At the r2SCAN for the defects, against the other code's G0W0 band edges level, orthorhombic LaScO3 shows an n-type dopability limit EC − EF (EC from one-shot GW) of 1.14 eV.
At the r²SCAN level, Ag7SeS3 (31-1) (Cm) shows an E_ads(H) from r2SCAN of -0.50 eV, an E_ads(Cl) from r2SCAN of -0.05 eV and an E_ads(H) − E_ads(Cl) (r2SCAN) of -0.46 eV.
At the r2SCAN+rVV10 level, zinc-blende MgSe shows a ρ of 3.30 g/cm3, a formation energy with respect to competing phases of 19 meV per atom and a cohesive energy per atom of 3.71 eV per atom. In experiments on MgSe (phase not stated), the cohesive energy is 662 kJ/mol (heats of formation). In experiments on MgSe (rock salt, Fm-3m), the density is 4.21 g/cm³.
At the a learned potential, on slabs that it relaxed and DFT didn't level, GaGeO2 (R-3m) shows a weighted surface energy ⟨γ⟩ from the Wulff construction (slabs optimised with an ML potential, not with DFT) of 0.90 J m-2, an area fraction of the dominant facet family in the Wulff shape (MLIP-relaxed slabs, no DFT relaxation) of 35 %, a flatness of the Wulff polyhedron based on surface slabs relaxed only with a machine-learned force field of 1.26, a Wulff shape elongation (MLIP-relaxed slabs, no DFT relaxation) of 1 and an ECS sphericity from MLFF-relaxed slabs without DFT relaxation of 0.93.
According to r2SCAN+rVV10, Rh2NbIn (110) (Fm-3m) has a work function φ of 4.55 eV.
At the r²SCAN level, Ba2MoN3 (P-1) shows a magnetic moment of 0.00 μB per atom.
According to PBEsol, TiV7 (R-3m) has an E_form of 0.04 eV per atom.
At the r²SCAN level, the (10-11) surface of Ti5Al2C3 (R-3m) shows a surface energy γ of 2.31 J m-2.